{"compound": "cubic Ba₂FeWO₆", "space_group": "#225", "system": "copper dopant on an iron site, 1 in 4", "method": "r²SCAN", "lattice constant a [Å]": 8.115, "mean distance from the doped site to its 6 nearest neighbours [Å]": 2.168, "change in volume per atom [%]": 0.828}
{"compound": "triclinic ordered Sn₀.₅Ge₀.₅Se₀.₁₂₅S₀.₁₂₅Te₀.₇₅", "space_group": "#2", "method": "SevenNet-0 (machine-learned potential)", "remark": "doubtful: the cell and its end members may not have kept one structure", "energy of mixing from Sn2Ge2SeTe3 and Sn2Ge2STe3 in the C2/m structure [meV/atom]": 0.645}